Computed values

Li$_{6}$BP(PO$_{4}$)$_{2}$ [Pm] | r2SCAN with independent particles and HSE06's gap, at long wavelengths | independent-particle birefringence Δn in the long-wavelength limit: 0.386 | zero-frequency IPA refractive index n(0): 1.92
BeB$_{2}$S$_{4}$ [I$\bar{4}$] | r2SCAN, quasi-harmonic to first order | coefficient of linear thermal expansion parallel to c at 300 K from DFT with the r2SCAN functional: 3.4 10⁻⁶/K
SrCu3Ge4O12 [Im-3] | r2SCAN+U | bulk elastic modulus: 230 GPa
TiW$_{3}$O$_{8}$ [Pm] | r2SCAN+U | formation energy from the elements: -2.25 eV per atom
NdWN3 [Pna21], (001) surface | DFT (r2SCAN) (remark: may be polar) | surface energy per unit area: 1.76 J m-2
pyrochlore yttrium hafnate [Fd$\bar{3}$m] | r2SCAN with the gap of HSE06, with independent particles | film k at 193 nm: 0.14 | film n at 193 nm: 2.55
Sc$_{2}$Nb$_{2}$InC$_{3}$ [P6$_{3}$/mmc] | DFT (PBEsol) | bulk elastic modulus: 154 GPa
Zn(OH)$_{2}$·H$_{2}$O [P1] | DFT (r2SCAN) | formation energy from the elements: -1.16 eV per atom
Cu2MgGeTe4 [I-42m], temperature: 300 | DFT (r2SCAN) | lattice thermal conductivity along the c axis at 300 K (BTE, r2SCAN): 5.53 W m⁻¹ K⁻¹
metaboric acid [P2$_{1}$] | TASK | calculated E$_{g}$: 9.43 eV
TiSe$_{7}$ [P2$_{1}$/m] | r2SCAN+D4 | solar absorptivity of a planar surface: 54 % | plasmonic quality factor −ε$_{1}$/ε$_{2}$ at 633 nm: 0.00 | 633 nm reflectivity: 46 % | 633 nm reflectivity contrast between light polarizations: 32 points
Ta2VO6 [P42/mnm] | hybrid DFT (HSE06) | calculated E$_{g}$: 1.62 eV